Simulation summary

[PBE] Sr-Hf-Pt-Ga compound SrHfPt2Ga2 in Imm2, no. 44, under 0.5 GPa: lattice constant a = 4.023 Å, lattice constant b = 8.411 Å, lattice constant c = 7.321 Å, density = 10.67 g/cm³, mean distance to the nearest neighbour = 2.699 Å, mean distance from the Hf site to its 8 nearest neighbours = 2.838 Å